First-principles data

formula, symmetry, functional, remark, result
PbZn5Se2Te4, P3m1, PET-OMat-S (machine-learned potential), without LO-TO splitting, top zone-centre optical mode 195 cm-1
TaMoRuIr5, Pmm2, mBEEF, doubtful: it includes the strain energy of another functional's geometry, enthalpy of formation -0.47 eV atom⁻¹